PtS5Se5Ti4 (P3m1) | sX-LDA | density of states within about 0.4 eV of the Fermi level: 0.164 states/eV per atom
Ga2SbSe3Te (Cm) | PBEsol | density of states within about 0.4 eV of the Fermi level: 0.338 states/eV per atom | highest zone-centre vibration of the computed cell: 265.5 cm⁻¹